{"compound": "RhAl", "space_group": "Pm-3m", "system": "vacancy-mediated yttrium diffusion, on Rh's site, paired with a vacancy of Rh", "method": "r2SCAN meta-GGA", "Q_Bader(Y), lowest-energy state [e]": 1.33, "Y magnetic moment in the lowest-energy configuration [Bohr magnetons]": 0, "ground-state relaxation volume [Å³]": 11.7, "minimum Y-Al distance in the ground state [Å]": 2.75, "minimum Y-Rh distance in the ground state [Å]": 2.87}
{"compound": "HfO2", "space_group": "Pca21", "system": "strontium substituting for hafnium, net spin 2 μB at charge +2 and 1 μB at charge +1, in a metastable form at charge +1", "method": "HSE06 hybrid DFT", "remark": "the same atoms are lower as another defect; such values missed their lab check", "effective harmonic phonon energy of the q = +2 potential energy curve in the +2/+1 configuration coordinate diagram [meV]": 28, "Franck–Condon shift dFC in charge state +1, from the geometry of charge state +2 [eV]": 1.44, "electron–phonon coupling strength (Huang–Rhys factor) in charge state +1, from the geometry of charge state +2": 42, "effective harmonic phonon energy of the q = +1 potential energy curve in the +2/+1 configuration coordinate diagram [meV]": 30, "emission FWHM at 0 K for electron capture in charge state +2 [eV]": 0.55}
{"compound": "amorphous carbon-doped silicon oxide (SiCOH) with a methyl/Si molar ratio of unity (represented by Si22C22O33H66)", "system": "one Kr atom, at one cell's bottleneck, centred 1.96 Å from the nearest atom of the undisturbed glass, closest contact Kr to H 2.66 Å", "method": "r2SCAN+rVV10", "remark": "the glass is a bond-switching model", "hop length [Å]": 6.1, "maximum host-atom displacement between the endpoints of the migration step [Å]": 1.9, "ETS − E(shallower site) for that single hop at coarser settings [eV]": 0.52, "ETS − E(deeper site) for that single hop at coarser settings [eV]": 0.87}
{"compound": "self-trapped holes (a peroxide at charge +2) in amorphous InGaZnO4 (cooled at 270 K/ps)", "system": "on atoms within a few Å of an O site at the top of the valence band, originally bonded to Zn at 1.94 Å, Zn at 1.99 Å, Zn at 2.00 Å, In at 2.22 Å", "method": "HISS", "remark": "a learned potential made the glass; not checked against measurements, and a related check on crystals missed; a single hole may be bound too weakly; one site in one model; includes a lasting rearrangement of the glass", "correlation energy U [eV]": -0.55}